Computed values

BaSrAgAu in F-43m was studied in r2SCAN, where its L* (CIELAB colour) equals 63, its color coordinate a* equals 2, its color parameter b* equals -16 and its CIE 1976 a,b chroma equals 16.
Mg2SnN in P6_3/mmc, hexagonal was studied in r2SCAN, where its L* (CIELAB colour) equals 82, its color coordinate a* equals 2, its color parameter b* equals 1 and its CIE 1976 a,b chroma equals 2.
Within r2SCAN, Ba3Ru2Sn7 in Cmmm is found to have a L* (CIELAB colour) of 74, a color coordinate a* of 1, a color parameter b* of 2 and a CIE 1976 a,b chroma of 2.
KCo2In9 in P6/mmm was studied in r2SCAN, where its L* (CIELAB colour) equals 83, its color coordinate a* equals 1, its color parameter b* equals -1 and its CIE 1976 a,b chroma equals 1.
Within r2SCAN, Pd3Cu3Ag in P6_3/m, hexagonal is found to have a L* (CIELAB colour) of 82, a color coordinate a* of 1, a color parameter b* of 3 and a CIE 1976 a,b chroma of 3.
RuPt2Al3 in P4/mmm, tetragonal was studied in r2SCAN, where its L* (CIELAB colour) equals 80, its color coordinate a* equals -4, its color parameter b* equals 13 and its CIE 1976 a,b chroma equals 13.
BaTa2Nb2O6 in P4/mmm, tetragonal was studied in r2SCAN, where its L* (CIELAB colour) equals 70, its color coordinate a* equals -9, its color parameter b* equals 6 and its CIE 1976 a,b chroma equals 11.
CaY4Pd15 in P4/mmm, tetragonal was studied in r2SCAN, where its L* (CIELAB colour) equals 75, its color coordinate a* equals -2, its color parameter b* equals -8 and its CIE 1976 a,b chroma equals 9.
Y2RhPt3In2 in P3m1 was studied in r2SCAN, where its L* (CIELAB colour) equals 78, its color coordinate a* equals -1, its color parameter b* equals 5 and its CIE 1976 a,b chroma equals 5.
Within r2SCAN, Y4ScAg in P4/mmm, tetragonal is found to have a L* (CIELAB colour) of 75, a color coordinate a* of 1, a color parameter b* of 0.00 and a CIE 1976 a,b chroma of 1.
Within r2SCAN, Fe3Co2 in I4/mmm, tetragonal is found to have a L* (CIELAB colour) of 77, a color coordinate a* of 1, a color parameter b* of 1 and a CIE 1976 a,b chroma of 2.
Within r2SCAN, Sc4CN in P2/m is found to have a L* (CIELAB colour) of 58, a color coordinate a* of 2, a color parameter b* of -2 and a CIE 1976 a,b chroma of 2.
Within r2SCAN, CoRuAlSi in Pmmm, orthorhombic is found to have a L* (CIELAB colour) of 75, a color coordinate a* of -2, a color parameter b* of 0.00 and a CIE 1976 a,b chroma of 2.
MgRh2As in P4/mmm, tetragonal was studied in r2SCAN, where its L* (CIELAB colour) equals 79, its color coordinate a* equals 0.00, its color parameter b* equals -5 and its CIE 1976 a,b chroma equals 5.
Within r2SCAN, Ru6ZnP4 in P-6m2, hexagonal is found to have a L* (CIELAB colour) of 78, a color coordinate a* of 0.00, a color parameter b* of 5 and a CIE 1976 a,b chroma of 5.
Within r2SCAN, RhPd3Si4 in Pm, monoclinic is found to have a L* (CIELAB colour) of 73, a color coordinate a* of 1, a color parameter b* of -2 and a CIE 1976 a,b chroma of 2.
Sr2Au4Al3Sn in P-4m2 was studied in r2SCAN, where its L* (CIELAB colour) equals 87, its color coordinate a* equals -2, its color parameter b* equals 8 and its CIE 1976 a,b chroma equals 8.
PdPt5Sn2 in Pbam, orthorhombic was studied in r2SCAN, where its L* (CIELAB colour) equals 84, its color coordinate a* equals -1, its color parameter b* equals 4 and its CIE 1976 a,b chroma equals 4.
Within r2SCAN, Nb3CoAl3Si2 in P-62m, hexagonal is found to have a L* (CIELAB colour) of 80, a color coordinate a* of 2, a color parameter b* of 11 and a CIE 1976 a,b chroma of 11.
Within r2SCAN, Ag5Sb in Cmmm, orthorhombic is found to have a L* (CIELAB colour) of 83, a color coordinate a* of -1, a color parameter b* of 4 and a CIE 1976 a,b chroma of 4.
La2Rh4SnP3 in P-4m2, tetragonal was studied in r2SCAN, where its L* (CIELAB colour) equals 73, its color coordinate a* equals 3, its color parameter b* equals 3 and its CIE 1976 a,b chroma equals 4.
BaCoSi2 in R-3m, rhombohedral was studied in r2SCAN, where its L* (CIELAB colour) equals 67, its color coordinate a* equals 2, its color parameter b* equals 6 and its CIE 1976 a,b chroma equals 6.
Rh3AuGe4 in Pm was studied in r2SCAN, where its L* (CIELAB colour) equals 78, its color coordinate a* equals -1, its color parameter b* equals 2 and its CIE 1976 a,b chroma equals 2.
Ba2Mg3GaSn4 in P-4m2 was studied in r2SCAN, where its L* (CIELAB colour) equals 78, its color coordinate a* equals 0.00, its color parameter b* equals -3 and its CIE 1976 a,b chroma equals 3.